Simulation summary

HISS run on Sc6GeSe2S3 in C2/m, monoclinic, neutral native Sc interstitial (Sc_i), supercell size: 36 atoms finished: density of electronic states g(E) within roughly 0.4 eV on either side of the Fermi level = 0.355 states/eV per atom